First-principles data

Compound, System, Method, Remark, Result
α-cristobalite SiO2(101) with 4.9 single silanols per nm², "band of the rock of CH3 bonded to Ga (mixed with the motion of the slab's own bonds; 4 modes per cell) at the reacting site after the step O-SiMe3* + GaMe3 → O-GaMe2* + SiMe4 (earlier: SiMe3(NMe2) binds at O-H and loses NMe2 as HNMe2), 1.6 nm² cell", r2SCAN+rVV10, "such values missed their lab check in r2SCAN+rVV10; the product may have lower forms; less sure, as it couples to atoms that were held", lowest harmonic normal-mode frequency within the band 713 cm^-1; maximum harmonic wavenumber among the band's modes 775 cm^-1; harmonic frequency (E ⊥ surface) 770 cm^-1; harmonic vibrational wavenumber for polarisation in the surface plane 732 cm^-1
"Si(100)-(2×1), with one H on each dimer atom", "band of the bend of SiH bonded to three Si (10 modes per cell) at the reacting site before the step Si-H* + Hf(MeCp)2Me(OMe) → Si-Hf(MeCp)2(OMe)* + CH4, 1.2 nm² cell", r2SCAN+rVV10, -, lowest harmonic normal-mode frequency within the band 599 cm^-1; maximum harmonic wavenumber among the band's modes 635 cm^-1